Computed values

At the transition-state theory on ωB97M-V//r2SCAN+rVV10 level, the reaction Ge-H* + HfCl4 → Ge-Cl* + HfHCl3 (ligand's swap with surface hydrogen) on H-saturated Ge(100)-(2×1) dimer surface, one H per dimer atom (surface cell area 1.28 nm²) (remark: not checked against measurements; the products lie above the transition state) shows a base-10 logarithm of the rate constant (s⁻¹) at 300 °C, with the adsorbed state as the initial state of 0.4 and a base-10 logarithm of the rate constant (s⁻¹) at 400 °C, with the adsorbed state as the initial state of 2.2.
At the transition-state theory on rev-vdW-DF2//r2SCAN+rVV10 level, the reaction SiH2Cl2(g) → SiH2Cl* + Cl* (dissociative adsorption) at neighbouring atoms of two dimers in one row (bare Ge and bare Ge) on otherwise H-covered Si(001)-2×1 (2.36 nm² cell) (remark: r2SCAN+rVV10 missed its lab check on barriers; a barrierless path may exist) shows a base-10 logarithm of the rate constant (s⁻¹) at 800 °C, with the adsorbed state as the initial state of 10.7 and a base-10 logarithm of the rate constant (s⁻¹) at 1000 °C, with the adsorbed state as the initial state of 10.9.
At the transition-state theory on ωB97M-V//r2SCAN+rVV10 with a CCSD(T) cluster correction level, the etch step (*N)2(*NH)SiH + HF(g) + H2O(g) → (*N)2(*NH)SiF + H2(g) + H2O(g) (HF replacing H, with H2O as the proton's relay) on β-Si3N4(0001) with 6.0 Si-H and 6.0 NH per nm² (1.50 nm² cell) (remark: r2SCAN+rVV10 missed its lab check on barriers) shows a base-10 logarithm of the forward rate constant in s⁻¹ at 25 °C, with the adsorbed state as the initial state of -19.1, a base-10 logarithm of the forward rate constant in s⁻¹ at 250 °C, with the adsorbed state as the initial state of -6.0 and a base-10 logarithm of the forward rate constant in s⁻¹ at 600 °C, with the adsorbed state as the initial state of 1.0.
At the transition-state theory on HSE06-D3(BJ)//r2SCAN+rVV10 with a CCSD(T) cluster correction level, the reaction H2O(g) → OH* + H* (dissociative adsorption) at two bonded surface atoms (bare Si and bare Si) on otherwise H-saturated Si(110) (surface cell area 1.25 nm²) (remark: r2SCAN+rVV10 missed its lab check on barriers) shows a base-10 logarithm of the rate constant (s⁻¹) at 800 °C, with the adsorbed state as the initial state of 10.2 and a base-10 logarithm of the rate constant (s⁻¹) at 1000 °C, with the adsorbed state as the initial state of 10.7.
According to transition-state theory on r2SCAN+rVV10, the reaction O-Zr(NMe2)3* + H → O-Zr(NMe2)2* + HNMe2 (ligand's removal by a hydrogen atom; following O-H* + Zr(NMe2)4 → O-Zr(NMe2)3* + HNMe2; the grafted Zr is bonded to one O and one OH of the surface) on α-cristobalite SiO2(101) with 4.9 single silanols per nm² (1.63 nm² cell) (remark: not checked against measurements; a lower path may exist; an electron probably moves on adsorption; the surface has already gained unpaired spins) has a base-10 logarithm of the rate constant (s⁻¹) at 100 °C, with the adsorbed state as the initial state of 10.2, a base-10 logarithm of the rate constant (s⁻¹) at 200 °C, with the adsorbed state as the initial state of 10.8, a base-10 logarithm of the rate constant (s⁻¹) at 300 °C, with the adsorbed state as the initial state of 11.1 and a base-10 logarithm of the rate constant (s⁻¹) at 400 °C, with the adsorbed state as the initial state of 11.4.
According to transition-state theory on ωB97M-V//r2SCAN+rVV10 with a CCSD(T) cluster correction, the reaction SiCl2(g) + Cl* → SiCl3* (insertion in a surface bond) at a surface Si atom on chlorine-covered silicon (001)-2×1 surface with a single subsurface carbon atom immediately under the reacting site (surface cell area 2.36 nm²) (remark: not checked against measurements) has a base-10 logarithm of the rate constant (s⁻¹) at 800 °C, with the adsorbed state as the initial state of 9.1.
According to transition-state theory on rev-vdW-DF2//r2SCAN+rVV10, the ligand transfer F* + TiCl4 → Cl* + TiFCl3, which hands Cl to a top Al atom (originally bonded to 2 O and 2 F) on fluorinated α-Al2O3 (0001) surface with an F coverage of 10.2 nm⁻² (surface unit cell of 1.37 nm²) (remark: r2SCAN+rVV10 missed its lab check on barriers; a higher saddle may lie on the way; a lower path may exist; the products lie above the transition state; the starting site has a lower form) has a base-10 logarithm of the forward rate constant in s⁻¹ at 150 °C, with the adsorbed state as the initial state of 11.8, a base-10 logarithm of the forward rate constant in s⁻¹ at 250 °C, with the adsorbed state as the initial state of 11.9 and a base-10 logarithm of the forward rate constant in s⁻¹ at 350 °C, with the adsorbed state as the initial state of 12.1.